tungsten replacing aluminum at a Σ9 (221)/[1$\bar{1}$0] symmetrical tilt grain boundary in NiAl with the CsCl structure (4.06 solute atoms per nm²) was studied in DFT-r2SCAN (remark: a lower structure may exist), where its shortest tungsten-nickel distance equals 2.45 Å, its shortest tungsten-aluminum distance equals 2.69 Å, its Bader charge of the W solute equals 0.09 e and its normal expansion relative to the clean grain boundary equals -0.06 Å.